{"formula": "gas-phase dissociative ionization e⁻ + AlMe(OH) → AlMe⁺ + OH + 2 e⁻", "xc": "CCSD(T)//ωB97X-D3(BJ)", "remark": "not checked against measurements", "thermochemical threshold at 0 K [eV]": 11.80}
{"formula": "gas-phase dipolar dissociation e⁻ + AsH(SiH3) → AsH⁻ + SiH3⁺ + e⁻", "xc": "ωB97M-V//ωB97X-D3(BJ)", "remark": "not checked against measurements", "thermochemical threshold at 0 K [eV]": 9.55}
{"formula": "gas-phase dissociative electron attachment e⁻ + ZrCp(NMe2)2 → ZrCp(NMe2) + NMe2⁻", "xc": "B2GP-PLYP-D3(BJ)//ωB97X-D3(BJ)", "remark": "not checked against measurements", "thermochemical threshold at 0 K [eV]": 3.48}
{"formula": "gas-phase ion-pair formation e⁻ + Ge(OH)(Me-amd) → Ge(Me-amd)⁺ + OH⁻ + e⁻", "case": "Me-amd: N,N'-dimethylacetamidinato", "xc": "ωB97M-V//ωB97X-D3(BJ)", "remark": "not checked against measurements", "thermochemical threshold at 0 K [eV]": 8.06}
{"formula": "the gas-phase dissociative ionization e⁻ + Al(EtCp)Me2 → Al(EtCp)Me⁺ + CH3 + 2 e⁻", "xc": "B2GP-PLYP-D3(BJ)//ωB97X-D3(BJ)", "remark": "not checked against measurements", "thermochemical threshold at 0 K [eV]": 8.08}
{"formula": "electron-induced dipolar dissociation of gaseous GeFI2 into I⁻ and GeFI⁺", "xc": "CCSD(T)//ωB97X-D3(BJ)", "remark": "not checked against measurements", "thermochemical threshold at 0 K [eV]": 7.21}
{"formula": "the gas-phase ion-pair formation e⁻ + Co(SiH3)(CO)2 → Co(CO)2⁺ + SiH3⁻ + e⁻", "xc": "B2GP-PLYP-D3(BJ)//ωB97X-D3(BJ)", "remark": "not checked against measurements; a ground state's spin is unsure", "thermochemical threshold at 0 K [eV]": 7.53}
{"formula": "electron-induced dipolar dissociation of gaseous GaH(OH) into H⁻ and Ga(OH)⁺", "xc": "r2SCAN-D4//ωB97X-D3(BJ)", "remark": "not checked against measurements", "thermochemical threshold at 0 K [eV]": 10.02}
{"formula": "gas-phase electron-impact dissociative ionization ReO2F2 + e⁻ → O⁺ + ReOF2 + 2e⁻", "xc": "B2GP-PLYP-D3(BJ)//ωB97X-D3(BJ)", "remark": "not checked against measurements", "thermochemical threshold at 0 K [eV]": 19.47}
{"formula": "H⁻ + RuH2⁺ (rearranged) ion-pair channel of gas-phase RuH3 under electron impact", "xc": "B2GP-PLYP-D3(BJ)//ωB97X-D3(BJ)", "remark": "not checked against measurements", "thermochemical threshold at 0 K [eV]": 9.29}
{"formula": "gas-phase ion-pair formation e⁻ + ZnHEt → ZnH⁻ + C2H5⁺ + e⁻", "xc": "ωB97M-V//ωB97X-D3(BJ)", "remark": "not checked against measurements", "thermochemical threshold at 0 K [eV]": 10.03}
{"formula": "gas-phase dissociative electron attachment e⁻ + MoCl3(NCMe) → MoCl2(NCMe) + Cl⁻", "case": "NCMe: acetonitrile", "xc": "PBE0-D3(BJ)//ωB97X-D3(BJ)", "remark": "not checked against measurements", "thermochemical threshold at 0 K [eV]": -0.55}
{"formula": "electron-impact ion-pair formation from gas-phase Si(NH2)2 yielding Si(NH2)⁺ and NH2⁻", "xc": "PBE0-D3(BJ)//ωB97X-D3(BJ)", "remark": "not checked against measurements", "thermochemical threshold at 0 K [eV]": 10.56}
{"formula": "gas-phase dissociative ionization e⁻ + Ta(NtBu)(NEtMe)2 → Ta(NEtMe)2⁺ (rearranged) + NtBu + 2 e⁻", "xc": "r2SCAN-D4//ωB97X-D3(BJ)", "remark": "not checked against measurements; a ground state's spin is unsure", "thermochemical threshold at 0 K [eV]": 11.18}
{"formula": "CdBr⁻ formation by electron attachment to gas-phase CdBr2 with loss of a neutral bromine atom", "xc": "r2SCAN-D4//ωB97X-D3(BJ)", "remark": "not checked against measurements", "thermochemical threshold at 0 K [eV]": 1.12}
{"formula": "the gas-phase dissociative ionization e⁻ + Si2H3 → SiH2⁺ + SiH + 2 e⁻", "case": "parent molecule: disilenyl radical", "xc": "r2SCAN-D4//ωB97X-D3(BJ)", "remark": "not checked against measurements", "thermochemical threshold at 0 K [eV]": 11.66}
{"formula": "gas-phase DEA channel Ir(allyl) + e⁻ → allyl⁻ + Ir", "xc": "ωB97M-V//ωB97X-D3(BJ)", "remark": "not checked against measurements; unsure, as CCSD(T) disagrees; includes a large, rough spin-orbit shift", "thermochemical threshold at 0 K [eV]": 2.43}
{"formula": "reaction RhCl(CO)3(g) + e⁻ → RhCl(CO)2(g) + CO⁺(g) + 2e⁻", "xc": "r2SCAN-D4//ωB97X-D3(BJ)", "remark": "not checked against measurements", "thermochemical threshold at 0 K [eV]": 15.25}
{"formula": "gas-phase dissociative electron attachment e⁻ + AlMe2(dmae) → AlMe2⁻ + dmae", "case": "dmae: 2-dimethylaminoethoxo", "xc": "B2GP-PLYP-D3(BJ)//ωB97X-D3(BJ)", "remark": "not checked against measurements", "thermochemical threshold at 0 K [eV]": 5.18}
{"formula": "gas-phase dissociative ionization e⁻ + GaMe2(nPr) → GaMe(nPr)⁺ + CH3 + 2 e⁻", "xc": "B2GP-PLYP-D3(BJ)//ωB97X-D3(BJ)", "remark": "not checked against measurements", "thermochemical threshold at 0 K [eV]": 8.88}
{"formula": "the gas-phase ion-pair formation e⁻ + BCl(OH) → BCl⁺ + OH⁻ + e⁻", "xc": "r2SCAN-D4//ωB97X-D3(BJ)", "remark": "not checked against measurements", "thermochemical threshold at 0 K [eV]": 12.85}
{"formula": "gas-phase dissociative electron attachment e⁻ + nPrOH → CH2CH2OH + CH3⁻", "case": "parent molecule: 1-propanol", "xc": "r2SCAN-D4//ωB97X-D3(BJ)", "remark": "not checked against measurements", "thermochemical threshold at 0 K [eV]": 3.54}
{"formula": "gas-phase ion-pair formation e⁻ + SnH3Ph → SnH2Ph⁺ + H⁻ + e⁻", "xc": "PBE0-D3(BJ)//ωB97X-D3(BJ)", "remark": "not checked against measurements", "thermochemical threshold at 0 K [eV]": 9.19}
{"formula": "fragmentation of an isolated PH(CF3) molecule into PH⁻ and CF3 upon electron attachment", "xc": "r2SCAN-D4//ωB97X-D3(BJ)", "remark": "not checked against measurements", "thermochemical threshold at 0 K [eV]": 1.72}
{"formula": "electron-induced dipolar dissociation of gaseous TiF4(OH2) into F⁻ and TiF3(OH2)⁺", "xc": "PBE0-D3(BJ)//ωB97X-D3(BJ)", "remark": "not checked against measurements", "thermochemical threshold at 0 K [eV]": 9.60}
{"formula": "gas-phase electron–WF2Cl3 collision process yielding the WF2Cl2⁺ fragment ion, a neutral Cl atom and 2 free electrons", "xc": "ωB97M-V//ωB97X-D3(BJ)", "remark": "not checked against measurements", "thermochemical threshold at 0 K [eV]": 11.58}
{"formula": "gas-phase dissociative ionization e⁻ + InMe2(NMe3) → InMe2⁺ + NMe3 + 2 e⁻", "xc": "r2SCAN-D4//ωB97X-D3(BJ)", "remark": "not checked against measurements", "thermochemical threshold at 0 K [eV]": 6.58}
{"formula": "the gas-phase dissociative electron attachment e⁻ + RuI2(CO)2 → RuI2(CO)⁻ + CO", "xc": "r2SCAN-D4//ωB97X-D3(BJ)", "remark": "not checked against measurements", "thermochemical threshold at 0 K [eV]": -1.11}
{"formula": "gas-phase dissociative electron attachment e⁻ + ZrCp2Cl2 → ZrCp2Cl⁻ + Cl", "xc": "ωB97M-V//ωB97X-D3(BJ)", "remark": "not checked against measurements; a ground state's spin is unsure", "thermochemical threshold at 0 K [eV]": 3.88}
{"formula": "gas-phase dissociative ionization e⁻ + Co(MeCp)(CO)2 → Co(CO)2⁺ + MeCp + 2 e⁻", "xc": "PBE0-D3(BJ)//ωB97X-D3(BJ)", "remark": "not checked against measurements", "thermochemical threshold at 0 K [eV]": 10.20}
{"formula": "TaF2⁻ formation by electron attachment to gas-phase TaHF2 with loss of a neutral hydrogen atom", "xc": "CCSD(T)//ωB97X-D3(BJ)", "remark": "not checked against measurements; a ground state's spin is unsure", "thermochemical threshold at 0 K [eV]": 1.67}
{"formula": "the gas-phase dissociative ionization e⁻ + ZrHCl2 → ZrCl2 + H⁺ + 2 e⁻", "xc": "r2SCAN-D4//ωB97X-D3(BJ)", "remark": "not checked against measurements", "thermochemical threshold at 0 K [eV]": 16.61}